DFT results

[PBEsol] 3-atom Ta cluster on bare θ-TaN(0001), ending in Ta, lowest form found, unreacted with the surface (remark: the same calculation in r2SCAN+rVV10 missed its lab check): E_b/n relative to isolated adatoms (positive = attractive) = 0.74 eV, single-atom removal energy, referenced to an isolated adatom on the surface = 1.06 eV, formation energy per atom relative to the bulk metal = 0.84 eV, energy released per atom on forming the adsorbed cluster from free gas-phase atoms (positive if exothermic) = 8.09 eV
[PBEsol] Au_5 cluster on the clean wurtzite ZnO(10-10) surface, lowest form found, unreacted with the surface (remark: the same calculation in r2SCAN+rVV10 missed its lab check; a larger cell may hold a lower, longer shape): E_b/n relative to isolated adatoms (positive = attractive) = 1.12 eV, single-atom removal energy, referenced to an isolated adatom on the surface = 0.99 eV, formation energy per atom relative to the bulk metal = 1.09 eV, energy released per atom on forming the adsorbed cluster from free gas-phase atoms (positive if exothermic) = 2.65 eV, ΔE of fission into supported clusters of size 3 and 2 = 1.10 eV
[r2SCAN+rVV10] Ta6 cluster on Cu(111), lowest form found, unreacted with the surface (remark: this method missed its lab check; a larger cell may hold a lower, longer shape): E_b/n relative to isolated adatoms (positive = attractive) = 2.38 eV, single-atom removal energy, referenced to an isolated adatom on the surface = 3.13 eV, formation energy per atom relative to the bulk metal = 1.85 eV, energy released per atom on forming the adsorbed cluster from free gas-phase atoms (positive if exothermic) = 6.46 eV, ΔE of fission into supported clusters of size 4 and 2 = 3.58 eV
[rev-vdW-DF2] adsorbed ruthenium cluster of 2 atoms on clean monoclinic HfO2(-111), lowest form found, unreacted with the surface (remark: the same calculation in r2SCAN+rVV10 missed its lab check; rests on an intact structure that is metastable against reacting with the surface): E_b/n relative to isolated adatoms (positive = attractive) = 0.80 eV, single-atom removal energy, referenced to an isolated adatom on the surface = 1.59 eV